Calculated properties

Crystal & Symmetry & Theory & Heat of formation [eV per atom] \\
\hline
CaPtAl4 & #63 & r²SCAN+SOC & -0.7 \\